First-principles data

formula	system	theory	remark	result
reaction Rh(EtCp)(CO)2* → Rh(EtCp)(CO)* + CO* on Rh(111) precovered with 1.3 (EtCp) per nm²	1.57 nm² cell	r²SCAN+rVV10//rev-vdW-DF2	the same calculation in rev-vdW-DF2 missed its lab check on clean surfaces' barriers; the slab's lower magnetic state isn't used	activation energy from the adsorbed reactant 0.05 eV; transition-state level on the energy profile, with the gas-phase reactant as zero -3.91 eV
N2O* → NO* + N* on Ru(0001) already carrying 9.8 × 10¹⁴ CO/cm²	1.02 nm² cell	optB88-vdW//rev-vdW-DF2	the same calculation in rev-vdW-DF2 missed its lab check on clean surfaces' barriers; the barrier may be too high, as the path starts above the reactants' lowest state	activation energy from the adsorbed reactant 0.33 eV; reverse reaction barrier with respect to separately adsorbed products 2.01 eV; transition-state level on the energy profile, with the gas-phase reactant as zero -0.52 eV; transition-state destabilization relative to the clean surface, both energies referenced to the gas (positive = less stable) 0.63 eV
the reaction CH3CHCHC* → CH3CCHC* + H* on Ir(100)	-	optB88-vdW//rev-vdW-DF2	the same calculation in rev-vdW-DF2 missed its lab check	activation energy from the adsorbed reactant 0.65 eV
(CH3)2NNH2* → CH3N(CH2)NH2* + H* on Mo(110), 1.1 C6H5CH3 per nm² precoverage	1.75 nm² cell	optB88-vdW//rev-vdW-DF2	the same calculation in rev-vdW-DF2 missed its lab check on clean surfaces' barriers	activation energy from the adsorbed reactant 0.53 eV